Calculated properties

HSE06 predicts that SrCaSe2S2 in Pnc2 has a calculated band gap of 1.83 eV.
LDA predicts that the Co1 Fe2 Ge1 (110) surface in F-43m, #216 (6.0 Å film) has a calculated band gap of 0.00 eV.
HSE06+D3(BJ) gives Ga2 Ge2 S1 Te1 in P2/m, #10 (remark: doubtful: the cells may differ in a second way, such as a distortion that only some of them made, so their differences needn't come from the stated change) a calculated band gap of 0.85 eV.
HISS gives N1 O1 Y2 in R-3m, #166 a calculated band gap of 0.00 eV.
HSE12 predicts that a (110) film of ordered W0.5Mo0.5Ge2 (about 9 Å thick, with V for the outermost Mo) has a calculated band gap of 0.00 eV.
HSEsol predicts that the Ag1 N1 O3 (001) surface in P21212, #18 (15.3 Å film) has a calculated band gap of 3.92 eV.
PBEsol predicts that Co1 Fe1 Mn2 Ni8 in P-31m, #162 has a calculated band gap of 0.00 eV.
HSE06+D3 gives a sheet of Hf1 I6 Na2 in R-3, #148 (3 layers) a calculated band gap of 3.31 eV.
r2SCAN+D3(BJ)-ATM gives the Ag1 Au1 Ca4 N2 (010) surface in Amm2, #38 (7.0 Å film) (remark: doubtful: the gap is so narrow that the bands may be crossed or inverted) a calculated band gap of 0.14 eV.
HSE03 gives the As1 Cs1 K2 O4 (100) surface in I-42m, #121 (12.7 Å film) a calculated band gap of 4.20 eV.
LDA gives As4 Cd1 Pb2 Zn1 in I-4, #82 a calculated band gap of 0.00 eV.
r2SCAN+rVV10 gives C1 Ni3 in R-3c, #167 a calculated band gap of 0.00 eV.